Simulation summary

r²SCAN predicts that rhombohedral In7Mg2Ba3 (space group R-3m, no. 166) has a DOS(E_F) of 0.43 per eV per atom.